Task: estimate the r2SCAN meta-GGA result for Hf4Pd15In in P4/mmm.
Answer: permittivity at 633 nm (ε1) 23 and permittivity at 633 nm (ε2) 33

Task: estimate the r2SCAN meta-GGA result for Hf5SnSb2 in I4/mcm.
Answer: permittivity at 633 nm (ε1) 2.1 and permittivity at 633 nm (ε2) 18

Q: What does r2SCAN meta-GGA give for orthorhombic LaMgPd₂In₄ in Amm2?
A: The permittivity at 633 nm (ε1) is -4.7 and the permittivity at 633 nm (ε2) is 21.

Task: estimate the r2SCAN+rVV10 result for monoclinic Tl₅SbSe₆ in C2/m.
Answer: permittivity at 633 nm (ε1) 15 and permittivity at 633 nm (ε2) 16

Task: estimate the r2SCAN meta-GGA result for hexagonal Ca₂Mg₆Zn₃ in P6̄2m.
Answer: permittivity at 633 nm (ε1) -17 and permittivity at 633 nm (ε2) 6.3

Task: estimate the r2SCAN+rVV10 result for Y8Pt3PTe4 in R-3m.
Answer: permittivity at 633 nm (ε1) 5.5 and permittivity at 633 nm (ε2) 3.0

Task: estimate the r2SCAN meta-GGA result for Sc3CuZn2 in P4/mmm.
Answer: permittivity at 633 nm (ε1) 1.4 and permittivity at 633 nm (ε2) 14

Q: What does r2SCAN meta-GGA give for tetragonal CoRh₂Ir in I4̄m2?
A: The permittivity at 633 nm (ε1) is -27 and the permittivity at 633 nm (ε2) is 47.

Q: What does r2SCAN meta-GGA give for tetragonal Sr₂AgGa in P4/mmm?
A: The permittivity at 633 nm (ε1) is -5.8 and the permittivity at 633 nm (ε2) is 12.

Q: What does r2SCAN meta-GGA give for orthorhombic SrPt₂In₃ in Cmcm?
A: The permittivity at 633 nm (ε1) is 0.06 and the permittivity at 633 nm (ε2) is 20.

Q: What does r2SCAN meta-GGA give for tetragonal PrCoSi in P4/nmm?
A: The permittivity at 633 nm (ε1) is 4.1 and the permittivity at 633 nm (ε2) is 17.

Q: What does r2SCAN meta-GGA give for cubic LuRu in Pm3̄m?
A: The permittivity at 633 nm (ε1) is 0.92 and the permittivity at 633 nm (ε2) is 8.5.

Task: estimate the r2SCAN meta-GGA result for rhombohedral Sc₂HfZr in R3m.
Answer: permittivity at 633 nm (ε1) -3.9 and permittivity at 633 nm (ε2) 18

Q: What does r2SCAN meta-GGA give for tetragonal MgMn₂Ga₂ in P4/mbm?
A: The permittivity at 633 nm (ε1) is -10 and the permittivity at 633 nm (ε2) is 24.

Task: estimate the r2SCAN meta-GGA result for Mg5Pd4Zn4 in I4/m.
Answer: permittivity at 633 nm (ε1) -16 and permittivity at 633 nm (ε2) 11

Q: What does r2SCAN meta-GGA give for Mg4CuAu3 in R-3m?
A: The permittivity at 633 nm (ε1) is -30 and the permittivity at 633 nm (ε2) is 15.

Q: What does r2SCAN meta-GGA give for orthorhombic YSc₂Au in Immm?
A: The permittivity at 633 nm (ε1) is -1.4 and the permittivity at 633 nm (ε2) is 14.

Task: estimate the r2SCAN meta-GGA result for orthorhombic Mg₆InSn₅ in Immm.
Answer: permittivity at 633 nm (ε1) -4.1 and permittivity at 633 nm (ε2) 18

Task: estimate the r2SCAN meta-GGA result for MgTiAg2 in Fm-3m.
Answer: permittivity at 633 nm (ε1) -2.4 and permittivity at 633 nm (ε2) 18

Task: estimate the r2SCAN meta-GGA result for monoclinic MgCuAu₃ in C2/c.
Answer: permittivity at 633 nm (ε1) -14 and permittivity at 633 nm (ε2) 6.1

Task: estimate the r2SCAN meta-GGA result for tetragonal YScP in I4/mmm.
Answer: permittivity at 633 nm (ε1) 3.9 and permittivity at 633 nm (ε2) 10

Task: estimate the r2SCAN meta-GGA result for monoclinic Ba₃Au₂In₄ in C2/m.
Answer: permittivity at 633 nm (ε1) -2.9 and permittivity at 633 nm (ε2) 21

Q: What does r2SCAN+rVV10 give for rhombohedral tellurium in R3̄m?
A: The permittivity at 633 nm (ε1) is -32 and the permittivity at 633 nm (ε2) is 2.4.

Q: What does r2SCAN meta-GGA give for tetragonal La₂PtZn₄Ge₃ in P4̄m2?
A: The permittivity at 633 nm (ε1) is 4.5 and the permittivity at 633 nm (ε2) is 25.